Calculated properties

AlGa2Sc3 (P4/mmm, no. 123)
functional: r2SCAN
mean Bader basin volume (Sc): 12.4 Å³
mean Bader basin volume (Ga): 25.1 Å³
mean Bader basin volume (Al): 25.5 Å³

NbSeCl3 (P2/c)
functional: r2SCAN+rVV10
mean Bader basin volume (Nb): 12.1 Å³
mean Bader basin volume (Se): 27.9 Å³
mean Bader basin volume (Cl): 27.6 Å³